First-principles data

Task: estimate the r2SCAN meta-GGA result for La2GeS (100) in I41/amd, tetragonal (remark: on (100), next to Ge and La).
Answer: kinetic barrier to dissociative adsorption of H2 gas with the r2SCAN meta-GGA 0.265 eV, r2SCAN H2* dissociation barrier 0.41 eV and adsorption energy ΔE_ads of H2 dissociated into neighboring fragments, calculated with r2SCAN -0.14 eV

Task: estimate the r2SCAN meta-GGA result for Hf3TaC4 in R-3m.
Answer: B0 269 GPa

Q: What does r2SCAN+rVV10 give for the gallium molybdenum selenide Ga15MoSe40 in P1, triclinic?
A: The formation energy is -0.4 eV atom⁻¹.

Task: estimate the r2SCAN meta-GGA result for the chromium palladium platinum telluride CrPd5PtTe2 in I4mm, tetragonal.
Answer: formation energy -0.2 eV atom⁻¹

Q: What does r2SCAN meta-GGA give for the magnesium titanium nitride MgTiN2 in I-42d, tetragonal (elements: metals)?
A: The lowest energy change on exchanging the positions of two dissimilar atoms is 1.11 eV.

Q: What does r2SCAN meta-GGA give for ErZnAsO in P4/nmm (remark: no self-trapped carrier was found)?
A: The STH binding energy is 0.00 eV.

Q: What does HSE06 hybrid DFT give for the strontium magnesium nitride SrMg2N2 in P-3m1, trigonal?
A: The theoretical bandgap energy is 2.9 eV.

Q: What does r2SCAN meta-GGA give for Ca2FeIrO6 in P21/c?
A: The density ρ is 6.23 g/cm³, the E_compound − E_competing phases is 6 meV atom⁻¹ and the energy of cohesion is 5.39 eV atom⁻¹.

Task: estimate the r2SCAN meta-GGA result for the magnesium indium nitride MgIn2N2 in R-3m, rhombohedral.
Answer: theoretical bandgap energy 0.6 eV

Task: estimate the r2SCAN meta-GGA result for the niobium osmium boride Nb2OsB2 in P4/mnc, tetragonal.
Answer: theoretical bandgap energy 0.0 eV

Task: estimate the r2SCAN meta-GGA result for Hf3Ir4Al8 in Fm-3m.
Answer: volume per atom 16 Å3/atom

Task: estimate the r2SCAN meta-GGA result for Ca3LaPd4 in Amm2.
Answer: volume per atom 24 Å3/atom

Task: estimate the scattering in proportion to the density of states in r2SCAN with spin-orbit coupling result for telluronevskite (Bi3TeSe2) in P-3m1, trigonal (temperature: 300, doping: 20).
Answer: n-type Seebeck coefficient S (n = 10²⁰ cm⁻³, T = 300 K, scattering rate ∝ DOS) -43 uV/K and Seebeck coefficient α at 300 K for 10²⁰ cm⁻³ hole doping with relaxation time τ ∝ 1/DOS 28 uV/K

Q: What does r2SCAN+rVV10 give for LiLaAgTe4 in P4/nmm?
A: The formation energy is -0.9 eV atom⁻¹.

Q: What does r2SCAN meta-GGA give for the tin antimonide SnSb3 in R-3m, rhombohedral?
A: The formation energy is 0.0 eV atom⁻¹.

Task: estimate the r2SCAN meta-GGA result for the (111) surface of lanthanum zinc tin oxide La2ZnSnO6 in P21/c, monoclinic.
Answer: E_surf 1.2 J m-2